{"compound": "unsupported w-AlN(10-10) film (P6_3mc, 6 cation layers)", "system": "p(3×2), clean surfaces, 1 Sc on Al sites per 92 Å², dopants one cation layer below the surface", "method": "r²SCAN+rVV10", "remark": "not checked against measurements", "mean effective coordination number of Sc": 3.9, "mean bond length of Sc [Å]": 2.059, "mean Bader charge of Sc [e]": 1.87, "mean change in the bond vectors far from the dopants [Å]": 0.00}